First-principles data

AM05 gives Ti2Ru3Ga in P4/mmm (remark: doubtful) a DOS within ~0.4 eV of E$_F$ of 0.456 states/eV per atom.
DFT-PBEsol predicts that the Ge$_\text{Sn}$ defect in Ba$_3$ScSn$_2$O$_9$ in P$\bar{3}$m1, #164 (sublattice concentration 1/6) has a ΔE$_{sub}$ of 0.0 eV.
HISS+SOC gives a sheet of Sn4GeS5Se5 in Cm (1 layer) a computed band gap E$_g$ of 1.5 eV.
r2SCAN+D4 gives AsSb$_4$P in Cm, #8 (remark: doubtful: it includes the strain energy of another functional's geometry) a ΔE$_f$ of 0.1 eV/atom.
BEEF-vdW predicts that Mn substituting for Ti (14-fold site) in Ti5Ni3 in P4/mmm (1 in 20) (remark: doubtful: it includes the strain energy of another functional's geometry) has a ΔE$_{sub}$ of 0.6 eV.
DFT (LDA) predicts that a (010) film of TiV6Mo5 (about 13 Å thick ({110} on the underlying cubic axes)) has an E$_{vac}$ − E$_F$ of 4.6 eV.
DFT (r2SCAN) predicts that a (010)-cut slab of CaMg$_2$Cu$_2$ (thickness ≈ 9 Å, indices referred to the ordered cell, Hg substituted for the outermost Mg) has an E$_{vac}$ − E$_F$ of 3.3 eV.
PET-OMat-S (machine-learned potential) gives TiPt$_2$Al$_4$ in R$\bar{3}$m, #166 (remark: without LO-TO splitting) a highest phonon wavenumber at q = 0 (without LO–TO splitting) of 366 cm⁻¹.
hybrid DFT (HSE06) gives the neutral Vac$_\text{Nb}$ defect (site 2 of 3) in TiNb$_5$Mo$_6$ in Immm, #71 (24-atom simulation cell) a DOS within ~0.4 eV of E$_F$ of 0.780 states/eV per atom.
hybrid DFT (HSE06) predicts that LaBrI$_2$(001) surface in P2$_1$/m, #11 (15.0 Å thick) has a VBM depth below vacuum of 7.2 eV.
HSE12s predicts that Mg$_5$Y$_3$ in Cmmm, #65 has a DOS within ~0.4 eV of E$_F$ of 0.670 states/eV per atom.
hybrid DFT (HSE06) gives BaTiV$_2$O$_8$(10$\bar{1}$0) surface in P$\bar{3}$m1, #164 (4.8 Å thick) a conduction band minimum below the vacuum level of 3.4 eV.
BLYP gives AuCu$_3$Al$_2$(001) surface in I4$_1$/amd, #141 (17.2 Å thick) a computed band gap E$_g$ of 0.0 eV.
PET-OMAD-S (machine-learned potential) predicts that the (100) surface of AuCuZn2 in Pmmn (8.8 Å film) has an E$_{surf}$ of 1.0 J/m².
MACE-MPA-0 (machine-learned potential) predicts that RuCo$_2$Cu in I$\bar{4}$m2, #119 has a cell volume per atom of 12 Å^3/atom.
PBEsol+DMFT gives Fe$_2$CoPt$_2$Ni(110) surface in P4mm, #99 (5.6 Å thick) a computed band gap E$_g$ of 0.0 eV.